{"compound": "ZrCuSiP", "space_group": "P4/nmm", "system": "Zn replacing Cu, 1/8 substitution", "method": "r²SCAN", "density of states within about 0.4 eV of the Fermi level [states/eV per atom]": 0.205}
{"compound": "AuCu2Zn", "space_group": "Pmm2", "system": "In replacing Zn, 1/8 substitution", "method": "r²SCAN", "substitution energy [eV]": 0.44}
{"compound": "Hf3RhAu2Al3", "space_group": "P-62m", "system": "(10-10) surface, 11.5 Å thick", "method": "GGA-PBEsol", "calculated band gap [eV]": 0.00}
{"compound": "ordered Sn0.5Ge0.5Se0.125Te0.875", "space_group": "P1", "system": "neutral Te-on-Ge antisite (site 2 of 4), 32-atom supercell", "method": "r²SCAN", "mean outward shift of the defect site's first shell of neighbours [Å]": 0.164, "largest shift of a host atom [Å]": 0.507}
{"compound": "CaTaGe", "space_group": "P4/nmm", "system": "(101) surface, 3.6 Å film", "method": "GGA-PBEsol", "surface energy [J/m²]": 1.71}
{"compound": "ordered SrNi2Mg0.5Zn2.5", "space_group": "Cmmm", "method": "GGA-PBEsol", "bulk modulus [GPa]": 83}
{"compound": "In3AlP4", "space_group": "R-3m", "system": "(11-20) surface, 7.6 Å film", "method": "MS-PBEl", "density of states within about 0.2 eV of the Fermi level [states/eV per atom]": 0.383}
{"compound": "LaSe2", "space_group": "P21/c", "method": "vdW-DF-cx", "remark": "doubtful: it includes the strain energy of another functional's geometry", "energy of formation [eV per atom]": -1.86}
{"compound": "NaAsS2", "space_group": "C2/c", "system": "(001) surface, 13.7 Å thick", "method": "r2SCAN+rVV10", "ionization potential [eV]": 5.21}
{"compound": "CsCl2", "space_group": "I4/mmm", "system": "(110) surface, 10.0 Å thick", "method": "HSE", "electron affinity [eV]": 2.71}
{"compound": "PtCu", "space_group": "Pmc21", "system": "Al substituting for Pt (next to 9 Cu and 3 Pt), 1 in 12", "method": "GGA-PBEsol", "density of states within about 0.4 eV of the Fermi level [states/eV per atom]": 0.601}
{"compound": "ordered Mg0.5Hg0.5S", "space_group": "Cm", "system": "(010) surface, 8.2 Å thick", "method": "SCAN+rVV10", "remark": "doubtful: it includes the strain energy of another functional's geometry", "surface energy [J/m²]": 0.52}
{"compound": "ordered CsNa1.5Li0.5As", "space_group": "Pm", "system": "neutral Cs vacancy defect (site 2 of 2), 32-atom host supercell, chemical potentials taken from the elemental phases", "method": "GGA-PBEsol", "defect formation energy [eV]": 1.53}
{"compound": "Rh2Cu5", "space_group": "C2/c", "system": "(001) surface, 10.0 Å film", "method": "LDA", "work function [eV]": 4.49}
{"compound": "SnSeTe", "space_group": "Pnma", "system": "(010) surface, 6.0 Å thick", "method": "WC", "remark": "doubtful: it includes the strain energy of another functional's geometry", "surface energy [J/m²]": 0.40}
{"compound": "Ca2Cu4Zn3Al", "space_group": "P-4m2", "system": "neutral Al-on-Cu antisite (site 3 of 3), 30-atom cell, from the pure elements", "method": "GGA-PBEsol", "defect formation energy [eV]": 0.15}
{"compound": "ordered In0.5Ga0.375Al0.125P", "space_group": "Pm", "system": "neutral Ga vacancy defect (site 2 of 3), 32-atom host supercell, chemical potentials taken from the elemental phases", "method": "r²SCAN", "defect formation energy [eV]": 4.55}
{"compound": "In3NP2", "space_group": "I-4m2", "system": "Te replacing P, 1/10 substitution", "method": "HSE", "calculated gap between filled and empty levels [eV]": 0.000}
{"compound": "Sc2Te3", "space_group": "C2/c", "system": "(010) surface, 18.3 Å thick", "method": "r²SCAN", "electron affinity [eV]": 4.48}
{"compound": "K2Na2OBr2", "space_group": "I4/mmm", "method": "GGA-PBEsol", "remark": "doubtful", "mean electronic relative permittivity": 2.852, "long-wavelength refractive index (mean over directions)": 1.689}
{"compound": "Sr3Zn2Sn2", "space_group": "Immm", "method": "BEEF-vdW", "remark": "doubtful: it includes the strain energy of another functional's geometry", "energy of formation [eV per atom]": -0.50}
{"compound": "Sc2Ir6B", "space_group": "Fm-3m", "method": "PET-OMAD-S (machine-learned potential)", "remark": "without LO-TO splitting", "top optical phonon [cm⁻¹]": 692}
{"compound": "Sc3C", "space_group": "R-3m", "system": "neutral Sc vacancy defect (3-fold site), 36-atom supercell, Sc-rich conditions", "method": "GGA-PBEsol", "defect formation energy [eV]": 4.21}
{"compound": "Ta3O7F", "space_group": "Cmmm", "system": "(010) surface, 5.3 Å thick", "method": "HISS", "electron affinity [eV]": 2.80}